Calculated properties

formula & symmetry & system & method & remark & result \\
\hline
SiHMe3 adsorbed on fluorinated rutile SnO2(110), with 4.7 terminal F and 4.7 bridging F per nm² & - & associative (non-dissociative) adsorption at 0.78 nm⁻² & r2SCAN+rVV10 & at best metastable, as a reacted form is lower in r2SCAN+rVV10 & shortest bond from adsorbate H to surface Sn 2.06 Å; largest change in Si-H bond length on adsorption 0.086 Å; largest change in Si-C bond length on adsorption -0.020 Å \\
fluorinated bixbyite Y2O3(111) (3.1 bridging F/nm²) after adsorption of 3.1 HF/nm² & - & removal of one surface atom as YF3(g), 1.94 nm² surface cell & RPBE//r2SCAN+rVV10 & not checked against measurements; a rebuilt layer, which a real surface needn't reach; an upper bound & removal energy (at the easiest site found, with any ligands taken from the surface) 5.24 eV \\
interstitial H near the interface of HfO2/SiO2 on Si(110) & - & 3.4 Å into the Si from interface 1, the upper (110) face of Si against SiO2, bonded to 2 Si at charge +1, bonded to 1 Si at charge -1 & HISS & one site in one model; shallow levels aren't counted; its depth differs with its charge & stable charge with the Fermi level at the VBM of Si 1 e; stable charge with the Fermi level at the CBM of Si -1 e \\
HfO2 (amorphous) on WS2 (monolayer) & - & O atom (bonded to 3 Hf at 1.97 to 2.20 Å; 2.1 Å from the defect's centre; 3.3 Å into the amorphous HfO2 from the interface) at an O vacancy (charge 0; 4.2 Å into the amorphous HfO2 from the interface) in a stack & HSE06 ΔSCF on HSE06+D3(BJ) geometries & atoms' shifts narrowly missed their lab check; one small model of the interface & core-level O 1s binding-energy shift (relative to the mean line inside the amorphous HfO2 without the defect) 0.16 eV \\
monoclinic hafnium oxide & #14 & Zr–F defect pair (Zr(Hf)–F(i)), in the q = -1 charge state & r2SCAN & such values missed their lab check & initial-state O 1s binding-energy shift from the perfect crystal (one atom 1.8 Å from the defect's centre) -0.53 eV; initial-state O 1s binding-energy shift from the perfect crystal (one atom 1.9 Å from the defect's centre) -0.28 eV; initial-state O 1s binding-energy shift from the perfect crystal (one atom 2.4 Å from the defect's centre) -0.15 eV; initial-state O 1s binding-energy shift from the perfect crystal (one atom 2.6 Å from the defect's centre) -0.10 eV; initial-state O 1s binding-energy shift from the perfect crystal (one atom 2.9 Å from the defect's centre) -0.24 eV; initial-state O 1s binding-energy shift from the perfect crystal (one atom 3.0 Å from the defect's centre, the lower in value of 2 sorts there) -0.43 eV \\
hydroxylated monoclinic ZrO2(001) surface (7.5 bridging OH/nm²) & - & surface Zr atom (bonded to 6 O, and to N of the adsorbate; 1.0 Å below the adsorbate-free surface's top heavy atom) beside the adsorbed product of the step O-H* + O-Hf(NEtMe)3* → (O)2Hf(NEtMe)2* + HNEtMe (earlier: Hf(NEtMe)4 binds at O-H and loses NEtMe as HNEtMe), surface concentration Γ = 0.93 nm⁻² & HSE06 ΔSCF on r2SCAN+rVV10 geometries & its lab check passed, but had no case like this; the product may have lower forms; less sure for a transition metal in a compound & core-level Zr 3d5/2 binding-energy shift (relative to the substrate's own line) -0.07 eV \\
(101) face of alpha-cristobalite SiO2 carrying 4.9 hydroxyls per square nanometre as single silanols & - & surface Si atom (bonded to 4 O, and to N of the adsorbate; 1.2 Å below the adsorbate-free surface's top heavy atom) beside the adsorbed product of the step O-AlMe2* + N2H4 → O-AlMe(NHNH2)* + CH4 (earlier: AlMe3 monomer binds at O-H and loses Me as CH4), surface concentration Γ = 0.61 nm⁻² & r2SCAN ΔSCF on r2SCAN+rVV10 geometries & its lab check passed, but had no case like this; the product may have lower forms & core-level Si 2p3/2 binding energy (from the vacuum level of the adsorbate-free surface, calibrated to one measured line) 109.10 eV; core-level Si 2p3/2 binding-energy shift (relative to the substrate's own line) 0.45 eV; initial-state part of the Si 2p3/2 shift (relative to the substrate's own line) 0.66 eV; final-state (screening) part of the Si 2p3/2 shift (relative to the substrate's own line) -0.21 eV \\
reaction Ru(C6H6)(chd)* → Ru(C6H6)* + chd* on Ru(10-15) precovered with 1.2 chd per nm² & - & 1.69 nm² cell, chd: 1,3-cyclohexadiene & rev-vdW-DF2 & this method missed its lab check on clean surfaces' barriers; DFT didn't follow the whole path & energy of the transition state relative to the gas-phase reactant -3.15 eV \\
amorphous Co2Si & - & melt-quenched, begun with parallel moments & PBEsol & a learned potential made the glass & mean size of an atom's magnetic moment 0.38 μB; largest size of an atom's magnetic moment 1.46 μB \\
Hf0.5Zr0.5O2 (polar orthorhombic, No. 29) doped with La and V on 9.38% and 9.38% of the cation sites respectively & - & σ = 0, single SQS configuration, Hf13Zr13La3V3O64 & r2SCAN & the polar phase is strongly distorted & mean static permittivity (at fixed strain) 35.2; static permittivity along the long axis a (at fixed strain) 22.7; static permittivity along b (at fixed strain) 37.1; static permittivity along the polar axis c (at fixed strain) 45.9 \\
Ti diffusion along the Σ5 (210)[001] symmetric tilt grain boundary in bcc W & - & - & RPBE & the same calculation in r2SCAN missed its lab check & segregation energy from its most stable site in bulk W (negative if bound) -0.06 eV \\
loss of one O atom from adsorbed MoO2I2 to the Mo(110) surface, leaving MoOI2* and O*, at a hydrogen precoverage of 10.7 atoms per nm² & - & surface cell area 1.12 nm² & RPBE//rev-vdW-DF2 & - & energy of the transition state relative to the gas-phase reactant -2.06 eV; energy of the transition state less that on the clean surface, both relative to the gas 1.58 eV \\
Mo at the Σ11 (113)[1-10] symmetric tilt grain boundary in fcc Rh & - & substituting for Rh, 8.35 solute atoms per nm² & r2SCAN & the solute's site lies off the boundary plane & shortest Mo-Rh distance 2.49 Å; shortest Mo-Mo distance 2.69 Å; Bader charge of the Mo solute 0.86 e; expansion normal to the boundary, relative to the clean one 0.05 Å \\
Si2H6* → 2 SiH3* on Ni-precovered, Si-terminated NiSi2(111) (15.6 Ni nm⁻²) & - & surface cell area 1.15 nm² & optB88-vdW//rev-vdW-DF2 & the same calculation in rev-vdW-DF2 missed its lab check on clean surfaces' barriers; the surface itself rearranges; it binds differently on the clean surface & energy of the transition state less that on the clean surface, both relative to the gas -2.23 eV \\
aluminum arsenide & - & C–O defect pair (CAs–OAs), charge 0, Cs symmetry, local vibrational mode: the highest of 12 found about its light atoms, mainly a stretch of Al-C & PBEsol at r2SCAN's lattice & further local modes may be missing & harmonic wavenumber (64-site cell, one k-point) 674 cm-1 \\
bilayer of WSSe (S-W-Se from the bottom) on WSSe (Se-W-S from the bottom) sliding from AbA BcB to AbA CaC stacking & - & at 4 GPa vertical pressure, sites listed from the bottom up, capitals for anions & optB86b-vdW & not checked against measurements & lattice constant (fixed at the lone layer's) 3.232 Å; change in the electrostatic potential step (vacuum above minus below) 248.3 mV; switchable 2D polarization (half the magnitude of the change in the vertical dipole per area) 1.099 pC/m; 2D elastic constant C11 of one layer 138.3 N/m; 2D elastic constant C12 of one layer 26.7 N/m \\